* monoclinic HfO2 (space group P21/c), Ba on Hf's site, net spin 0 μB at charge 0 and 1 μB at charge -1: DD-r2SCAN (remark: one charge is never the lowest (negative U)) configuration coordinate displacement ΔQ for the 0/-1 transition 4.60 amu^½ Å, max. atomic displacement, 0/-1 0.44 angstrom